Simulation summary

Crystal & Case & Method & Remark & ⟨d⟩ of the stretching bonds [Å] \\
\hline
SiO2 (amorphous, surface OH: 4.1 nm⁻²) & band of the O-H stretch of hydrogen-bonded OH bonded to Si (the higher in wavenumber of 2 such; 2 modes per cell) at the reacting site after the step O-SiHCl2* + H2O → O-SiHCl(OH)* + HCl (earlier: SiHCl3 binds at O-H and loses Cl as HCl), simulation cell of 1.5 nm² & rev-vdW-DF2 & one small patch, and a learned potential made the glass; the product may have lower forms & 0.992 \\
otherwise H-passivated (110) surface of Si & band of the Ge-H stretch of GeH bonded to Ge and two Si (one mode per cell) at the reacting site after the step SiH4(g) → SiH3* + H* (at two bonded surface atoms (bare Ge and bare Ge)), simulation cell of 1.3 nm² & PBEsol & the product may have lower forms & 1.550 \\